Computed values

Cs2AuH5 (I4mm), (100) surface, 15.5 Å film by HSEsol => ionization potential 3.63 eV
wurtzite-derived Mg2N3Sb (110) surface, 10.2 Å film by HISS+SOC => ionization potential 6.60 eV
TiVO4 (Imm2), (010) surface, 3.8 Å film by HSE (remark: doubtful) => ionization potential 6.24 eV
GaIO6Pb (11-20) surface (P312), 7.8 Å film by r2SCAN+rVV10 => ionization potential 7.37 eV
TlZnCl3 (C2/m), (001) surface, 9.7 Å film by r²SCAN => ionization potential 7.34 eV
BeCdSe2 (110) surface (I-42d), 8.0 Å film by r²SCAN => ionization potential 6.21 eV
InGaAl3P5 (Imm2), (100) surface, 5.9 Å film by optPBE-vdW => ionization potential 5.62 eV
Al3As2Sb (010) surface (Pmn2_1), 12.4 Å film by GGA-PBEsol => ionization potential 5.03 eV
ScSe2 (P-1), nanosheet, 2 layers by vdW-DF3-opt2 => ionization potential 6.21 eV
Hf2S4Se2V (C2/m), nanosheet, 2 layers by HSE06+D3(BJ) => ionization potential 6.22 eV
N3Sr2V (001) surface (C2/c), 6.1 Å film by r2SCAN+rVV10 => ionization potential 3.84 eV
FrRbMnF6 (F-43m), (110) surface, 9.4 Å film by GGA-PBEsol => ionization potential 6.75 eV
LiO3U (11-20) surface (R3c), 10.8 Å film by LDA+U => ionization potential 6.33 eV
Ge2SeTe, nanosheet by HSE12 (remark: doubtful) => ionization potential 4.32 eV
LaOPZn (100) surface (P4/nmm), 8.0 Å film by N12-SX => ionization potential 4.07 eV
FI2La (P6_3/mmc), nanosheet, 1 layer by r2SCAN+D3(BJ) => ionization potential 6.78 eV